Calculated properties

At the DFT-r2SCAN level, the Ga<sub>Sn</sub> defect (site 1 of 2) in rhombohedral NaLiSn<sub>2</sub>Br<sub>6</sub> (R3, rhombohedral) (1 in 6) shows a net magnetic moment of the simulation cell (spin only) of 1 Bohr magnetons and a largest local magnetic moment (spin contribution) of 0.351 Bohr magnetons.
According to DFT-PBEsol, BaRu2O6 (P-31m) has a V/N of 14.5 Å³ per atom.
According to optPBE-vdW, a (010)-cut slab of Zr<sub>2</sub>ZnAl (about 8 Å thick (on the ordered crystal's own axes), with Ga for the outermost Al) has a work function φ of 3.54 eV.
According to TASK, the neutral V<sub>Pt</sub> defect (site 4 of 4) in trigonal Pt<sub>4</sub>S<sub>3</sub>Te<sub>5</sub> (P3m1, trigonal) (36-atom cell) has a density of states within about 0.4 eV of the Fermi energy of 0.330 states/eV per atom.
According to DFT-HSE06, a 2D sheet of PbFAt has a theoretical largest energy gap near the Fermi level of 2.501 eV and a theoretical HOMO-LUMO energy gap ΔE<sub>HL</sub> of 2.501 eV.
At the DFT-HSE06 level, a (010)-cut slab of CaIr<sub>2</sub>B<sub>2</sub> (about 9 Å thick, with Mg for the outermost Ca) shows a theoretical band gap of 0.00 eV.
According to MACE-MPA-0 (machine-learned potential), Y2Hf2Ir3 (R-3m) has a single-crystal elastic constant C44 of 55.38 GPa, a VRH Poisson's ratio of 0.298, a longitudinal wave speed c<sub>L</sub> in a polycrystal of 3.472 km s⁻¹, a shear sound speed (polycrystalline) of 1.863 km s⁻¹ and an elastic Debye temperature θ<sub>D</sub> of 223.9 K.
According to r2SCANh, P substituting for O (site 2 of 3) in thortveitite-type Sc2Ge2O7 (C2/m) (1 in 21) has a theoretical largest energy gap near the Fermi level of 2.018 eV, a theoretical HOMO-LUMO energy gap ΔE<sub>HL</sub> of 2.018 eV, a net magnetic moment of the simulation cell (spin only) of 1 Bohr magnetons and a largest local magnetic moment (spin contribution) of 0.397 Bohr magnetons.
At the DFT-r2SCAN level, the neutral V<sub>Sc</sub> defect (site 2 of 2) in monoclinic Sc<sub>3</sub>InAl<sub>2</sub>N<sub>6</sub> (C2/m, monoclinic) (36-atom cell) shows an average outward breathing displacement of the defect's nearest neighbours of 0.089 Å and a max. displacement of host atoms of 0.131 Å.
According to HISS, orthorhombic Ba<sub>3</sub>MgGe<sub>2</sub> (Ibam, orthorhombic) has a m<sub>e</sub>* of 0.30 m₀.
According to DFT-HSE06, the (100) surface of ZrCu2Si2 (I4/mmm) (11.2 Å film) has a density of states within about 0.2 eV of the Fermi energy of 0.356 states/eV per atom.
At the DFT-r2SCAN level, cubic Sc<sub>6</sub>Sn<sub>2</sub>N (Fm-3m, cubic) shows a density of states within about 0.4 eV of the Fermi energy of 1.034 states/eV per atom.
At the HISS level, a 2D sheet of rhombohedral BiAsSe<sub>3</sub> (R3m, rhombohedral) (3 layers) (remark: doubtful) shows an IP of 5.98 eV.
At the DFT-HSE06 level, Hf substituting for Zr in Zr2PbO2 (I4/mmm) (25% Hf) shows a density of states within about 0.4 eV of the Fermi energy of 0.341 states/eV per atom.
According to DFT-PBEsol, orthorhombic CeIrGa<sub>3</sub> (Fmm2, orthorhombic) has a V/N of 18.6 Å³ per atom.
At the DFT (LDA) level, the (010) surface of Na2TlAs (P21/m) (9.1 Å film) shows a theoretical lowest direct bandgap of 0.382 eV.
According to DFT (LDA), a neutral Br-on-Li antisite in Li2PdBr6 (P-31m) (27-atom cell) has a theoretical largest energy gap near the Fermi level of 0.379 eV and a theoretical HOMO-LUMO energy gap ΔE<sub>HL</sub> of 0.000 eV.
According to optB86b-vdW, the (1 1 0) facet of cubic MgRuNiGa (F-43m, cubic) (6.3 Å film) (remark: doubtful: it includes the strain energy of another functional's geometry) has a specific surface energy of 1.84 J/m².
At the DFT-PBEsol level, a two-dimensional (2D) nanosheet of Nb₃ReSe₈ (Cm) (2 monolayers) shows a density of states within about 0.2 eV of the Fermi energy of 0.556 states/eV per atom and a largest local magnetic moment (spin contribution) of 0.000 Bohr magnetons.
At the rev-vdW-DF2 level, the Rh<sub>W</sub> defect in cubic WAl<sub>12</sub> (Im-3, cubic) (1 in 4) (remark: doubtful: it includes the strain energy of another functional's geometry) shows a ΔE<sub>sub</sub> of -1.70 eV.
At the DFT-PBEsol level, monoclinic W<sub>3</sub>Al<sub>8</sub> (C2/m, monoclinic) shows a density of states within about 0.4 eV of the Fermi energy of 0.212 states/eV per atom.
At the DFT (LDA) level, the (0 1 0) facet of monoclinic NaSO<sub>2</sub>Br (P2<sub>1</sub>/m, monoclinic) (5.5 Å film) (remark: doubtful: it includes the strain energy of another functional's geometry) shows a specific surface energy of 0.23 J/m².
According to DFT-PBEsol, a (010) film of Mg2ZnSi (about 8 Å thick (on the ordered crystal's own axes)) has a work function φ of 4.06 eV.
According to PBEsol+DMFT, the neutral Vac<sub>N</sub> defect (next to 3 V and 3 Zr) in rhombohedral HfZr<sub>2</sub>V<sub>2</sub>N<sub>5</sub> (R-3m, rhombohedral) (40-atom cell) has a largest persistent d-electron local moment in the paramagnet of 2.233 Bohr magnetons and a maximum short-time (τ = 0) d-shell moment of 2.591 Bohr magnetons.